Calculated properties

[PET-OMAD-S (machine-learned potential)] tetragonal hafnium dioxide, uniaxial strain ∥ [001]: +2%, transverse dimensions constant: strain energy Es = 3.792 meV per atom, uniaxial stress σ (positive in tension) = 5.366 GPa
[DFT (PBE)] CdGeCl6, sheet: mean nearest-neighbour distance = 2.378 Å, separation of the outermost nuclei along the surface normal = 2.756 Å, unit cell dimension a = 6.467 Å, average nearest-neighbor distance at the 6-coordinate Ge site = 2.339 Å
[HSE06@PBE] molybdenum trichloride (MoCl₃), two-dimensional (2D) nanosheet, ε_biax = +1.2% in plane: ionization potential (IP) = 5.9 eV
[DFT (PBEsol)] Cd5ZnS6 in R3: mean atomic volume = 24 Å3/atom
[SevenNet-0 (machine-learned potential)] cubic cadmium telluride, +3% shear, axes [110] and [001]: strain energy Es = 1.402 meV per atom, shear stress τ = 0.410 GPa
[SevenNet-0 (machine-learned potential)] Ga₅MgP₄ in R3m: second-order elastic constant C44 = 2.80 GPa, ν (Hill average) = 0.410
[DFT (PBE)] copper (Cu) in Fm-3m: bulk modulus = 143 GPa [observed: bulk modulus 137.8 GPa]
[DFT-LDA] willemite-II silicon nitride, pressure: 15 GPa (remark: doubtful: it includes the strain energy of another functional's geometry): enthalpy difference with respect to the P63/m structure = 5.820 meV per atom